Computed values

According to HSE06 on r2SCAN geometries, a Ga atom (bonded to 5 O; 2.33 Å from the defect) at interstitial H (charge -1; as a hydroxyl; nearest metals Ga at 2.3 Å, Ga at 2.8 Å, Ga at 2.8 Å, Ga at 2.8 Å and Ga at 3.2 Å) in amorphous indium gallium oxide with an atomic In:Ga ratio of 1:5 (remark: such values missed their lab check; a learned potential made the glass; the structure isn't a minimum in HSE06; metals trap two of the electrons, and in HSE06 such forms are almost never as stable as charge +1) has a C_Q (e²qQ/h) of ⁷¹Ga of -17.0 MHz.
At the r2SCAN level, a Ga atom (bonded to 5 O; 3.47 Å from the defect) at interstitial H (charge -1; as a hydroxyl; nearest metals Ga at 2.5 Å, Ga at 2.5 Å, Ga at 2.7 Å, Ga at 2.9 Å and Ga at 3.1 Å) in Ga2O3 (amorphous) (remark: such values missed their lab check; a learned potential made the glass; metals trap two of the electrons) shows a C_Q (e²qQ/h) of ⁷¹Ga of 27.3 MHz and a quadrupolar asymmetry of 0.25.